Compound	Symmetry	Case	Method	Remark	Result	lab value
Zn2SeTe	P3m1	-	DFT-PBEsol	-	calculated width of the largest electronic gap close to E_F 0.383 eV; calculated energy gap between occupied and unoccupied states 0.383 eV	ZnSe0.5Te0.5 (alloy, F-43m): band gap = 2.3 eV
WMoS2Se2	Cm	sheet, 1 layer	r²SCAN+D3(BJ)	doubtful	EA 3.67 eV	-
Li3Mg2	-	slab model of the (110) surface, t ≈ 9 Å, outermost Li atoms replaced with Cd	DFT-PBE	doubtful	DOS near E_F (about ±0.2 eV) 0.650 states/eV per atom	-
Sc2AlN3(100)	Cmc2_1, #36	16.0 Å thick	DFT-PBE	-	valence band maximum below the vacuum level 2.70 eV	-
Cr2CO(11-20)	P-6m2, #187	6.8 Å thick	AM05	doubtful	workfunction 4.20 eV	-
hcp Ti	-	neutral C_i defect, calculated in a cell of 36 atoms	DFT (r2SCAN)	-	DOS near E_F (about ±0.4 eV) 1.006 states/eV per atom	-
Mo2CoS4	C2/m	(110) surface, 9.2 Å film	DFT (r2SCAN)	-	specific surface energy 1.04 J/m²	-
PtS2	P-3m1, #164	freestanding sheet, 1-layer	PET-OMat-S+D3(BJ) (machine-learned potential)	-	cleavage energy 0.60 J/m²	-
PtCdSb3	I4mm, #107	freestanding sheet, 1-layer	PBE+D3(BJ)	-	cleavage energy 0.84 J/m²	-
MnNbP2	P-3m1, #164	-	DFT-PBEsol	-	cell volume per atom 13.9 Å³ per atom	-
ZnO	F-43m, #216	N_O defect, 3.7% N-doped	DFT-PBEsol	-	calculated width of the largest electronic gap close to E_F 0.413 eV; calculated energy gap between occupied and unoccupied states 0.000 eV	undoped ZnO (zinc blende, F-43m): band gap = 3.27 eV
ZnGa2Se4	I-4, #82	Ge_Ga defect (site 2 of 2), 10% Ge doping, +3% biaxial strain in the (001) plane	PBEsol+D3	-	calculated width of the largest electronic gap close to E_F 0.806 eV; calculated energy gap between occupied and unoccupied states 0.000 eV	undoped ZnGa2Se4 (defect chalcopyrite, I-4): band gap = 2.2 eV (298 K, approximate)